Calculated properties

a rearranged model of amorphous Ta2O5 with OH termination in which bromine replaces 0.8 OH groups per square nanometer (surface area of 1.27 nm² per cell) was studied in r2SCAN+rVV10 (remark: from a provisional projection; one patch of a glass that a learned potential made; the starting surface has a lower form), where its initial-state average ICOHP of the back bonds to O left unbroken, for surface Ta that gains 1 added Br neighbours equals -6.15 eV and its mean ICOHP of the intact Ta–O back bonds after modification, for surface Ta bonded to 1 added Br equals -6.36 eV.

hydroxylated monoclinic ZrO2(001) with a bridging OH coverage of 7.5 per nm², in which 0.9 OH per nm² have been replaced by Br (surface area of 1.07 nm² per cell) was studied in r2SCAN+rVV10 (remark: from a provisional projection), where its initial-state average ICOHP of the back bonds to O left unbroken, for surface Zr that gains 1 added Br neighbours equals -4.35 eV and its mean ICOHP of the intact Zr–O back bonds after modification, for surface Zr bonded to 1 added Br equals -4.48 eV.

initially bare m-WO3(001) at an oxygen replacement density of 3.7 nm⁻², with 2 Br taking the place of each O (surface area of 1.08 nm² per cell) was studied in r2SCAN+rVV10 (remark: from a provisional projection), where its initial-state average ICOHP of the back bonds to O left unbroken, for surface W that gains 1 added Br neighbours equals -6.62 eV and its mean ICOHP of the intact W–O back bonds after modification, for surface W bonded to 1 added Br equals -6.85 eV.

initially bare amorphous Al2O3, after replacing 9.9 O per nm² by S (1.11 nm² cell) was studied in r2SCAN+rVV10 (remark: a rebuilt layer, which a real surface needn't reach; from a provisional projection; one patch of a glass that a learned potential made; the slab may be too thin), where its initial-state average ICOHP of the back bonds to O left unbroken, for surface Al that gains 1 added S neighbours equals -5.69 eV and its mean ICOHP of the intact Al–O back bonds after modification, for surface Al bonded to 1 added S equals -5.23 eV.

the initially bare TiO2-terminated tetragonal SrTiO3(001) surface with 2 Cl in place of each of 5.0 O per nm² (surface area of 1.21 nm² per cell) was studied in r2SCAN+rVV10 (remark: a rebuilt layer, which a real surface needn't reach; from a provisional projection), where its ICOHP before modification, averaged over the intact back bonds between O and lifted surface Ti bound to 3 added Cl equals -4.74 eV and its ICOHP on the modified surface averaged over the intact backbonds to O neighbors of a raised surface Ti bearing 3 added Cl equals -6.26 eV.

Within r2SCAN+rVV10, fluorinated rutile GeO2(110), with 5.6 terminal F and 5.6 bridging F per nm², after adsorbing 7.5 HF per nm² (1.07 nm² cell) (remark: a rebuilt layer, which a real surface needn't reach; from a provisional projection; sensitive to the slab's thickness) is found to have an initial-state average ICOHP of the back bonds to O left unbroken, for surface Ge that gains 1 added F neighbours of -5.27 eV and a mean ICOHP of the intact Ge–O back bonds after modification, for surface Ge bonded to 1 added F of -6.23 eV.

Within r2SCAN+rVV10, the hydroxylated MgO(111) surface (13.1 bridging OH per nm²) after adsorption of 8.7 HCl per nm² (surface area of 0.92 nm² per cell) (remark: a rebuilt layer, which a real surface needn't reach; from a provisional projection) is found to have an initial-state average ICOHP of the back bonds to O left unbroken, for surface Mg that gains 1 added Cl neighbours of -1.42 eV and a mean ICOHP of the intact Mg–O back bonds after modification, for surface Mg bonded to 1 added Cl of -1.39 eV.